Formula & Symmetry & Theory & Result \\
\hline
strontium chromium tantalum oxide Sr$_4$CrTa$_3$O$_{12}$ & Im-3m & r2SCAN+U & 11 component of the elastic stiffness tensor in Voigt notation 365 GPa; 12 component of the elastic stiffness tensor in Voigt notation 102 GPa; 44 component of the elastic stiffness tensor in Voigt notation 81.4 GPa \\
vanadium aluminum germanide V$_2$Al$_5$Ge$_5$ & Cmcm & r²SCAN & 44 component of the elastic stiffness tensor in Voigt notation 70.8 GPa; 55 component of the elastic stiffness tensor in Voigt notation 72.7 GPa; 66 component of the elastic stiffness tensor in Voigt notation 73.5 GPa \\
Pd$_2$CuAl$_3$ intermetallic & P-3m1 & r²SCAN & 11 component of the elastic stiffness tensor in Voigt notation 269 GPa; 12 component of the elastic stiffness tensor in Voigt notation 116 GPa; 13 component of the elastic stiffness tensor in Voigt notation 94.7 GPa; 33 component of the elastic stiffness tensor in Voigt notation 297 GPa; 44 component of the elastic stiffness tensor in Voigt notation 51.2 GPa; 14 component of the elastic stiffness tensor in Voigt notation 32.8 GPa \\
pyrochlore Tl$_2$Mn$_2$O$_7$ & - & r2SCAN+U & 11 component of the elastic stiffness tensor in Voigt notation 327 GPa; 12 component of the elastic stiffness tensor in Voigt notation 131 GPa; 44 component of the elastic stiffness tensor in Voigt notation 84.1 GPa \\
calcium diantimonide & P2$_1$/m & r2SCAN+rVV10 & 11 component of the elastic stiffness tensor in Voigt notation 64.3 GPa; 12 component of the elastic stiffness tensor in Voigt notation 34.7 GPa; 13 component of the elastic stiffness tensor in Voigt notation 14.7 GPa; 22 component of the elastic stiffness tensor in Voigt notation 77.2 GPa; 23 component of the elastic stiffness tensor in Voigt notation 28.7 GPa; 33 component of the elastic stiffness tensor in Voigt notation 57.9 GPa \\
LiZrCoSn intermetallic & F-43m & r²SCAN & 11 component of the elastic stiffness tensor in Voigt notation 225 GPa; 12 component of the elastic stiffness tensor in Voigt notation 78.1 GPa; 44 component of the elastic stiffness tensor in Voigt notation 86.7 GPa \\
VFe$_2$Pt$_2$ intermetallic & C2/m & r²SCAN & 46 component of the elastic stiffness tensor in Voigt notation -1.7 GPa \\
TiNi8 & I4/mmm & r²SCAN & 11 component of the elastic stiffness tensor in Voigt notation 372 GPa; 12 component of the elastic stiffness tensor in Voigt notation 94.3 GPa; 13 component of the elastic stiffness tensor in Voigt notation 174 GPa; 33 component of the elastic stiffness tensor in Voigt notation 298 GPa; 44 component of the elastic stiffness tensor in Voigt notation 141 GPa; 66 component of the elastic stiffness tensor in Voigt notation 62.2 GPa \\
YRuGa2 & P21/m & r²SCAN & 44 component of the elastic stiffness tensor in Voigt notation 61.0 GPa; 55 component of the elastic stiffness tensor in Voigt notation 42.5 GPa; 66 component of the elastic stiffness tensor in Voigt notation 61.3 GPa; 15 component of the elastic stiffness tensor in Voigt notation -2.9 GPa; 25 component of the elastic stiffness tensor in Voigt notation 7.4 GPa; 35 component of the elastic stiffness tensor in Voigt notation -1.5 GPa \\
Th$_7$Os$_3$ intermetallic & P6$_3$mc & r²SCAN & 11 component of the elastic stiffness tensor in Voigt notation 126 GPa; 12 component of the elastic stiffness tensor in Voigt notation 73.3 GPa; 13 component of the elastic stiffness tensor in Voigt notation 56.1 GPa; 33 component of the elastic stiffness tensor in Voigt notation 112 GPa; 44 component of the elastic stiffness tensor in Voigt notation 25.1 GPa \\
La$_2$CuAg intermetallic & Pmc2$_1$ & r²SCAN & 11 component of the elastic stiffness tensor in Voigt notation 80.0 GPa; 12 component of the elastic stiffness tensor in Voigt notation 39.5 GPa; 13 component of the elastic stiffness tensor in Voigt notation 35.3 GPa; 22 component of the elastic stiffness tensor in Voigt notation 79.9 GPa; 23 component of the elastic stiffness tensor in Voigt notation 48.3 GPa; 33 component of the elastic stiffness tensor in Voigt notation 65.7 GPa \\
Ba$_2$Mg$_{12}$Au$_7$ intermetallic & P-6 & r²SCAN & 11 component of the elastic stiffness tensor in Voigt notation 76.3 GPa; 12 component of the elastic stiffness tensor in Voigt notation 42.1 GPa; 13 component of the elastic stiffness tensor in Voigt notation 49.6 GPa; 33 component of the elastic stiffness tensor in Voigt notation 68.9 GPa; 44 component of the elastic stiffness tensor in Voigt notation 25.5 GPa \\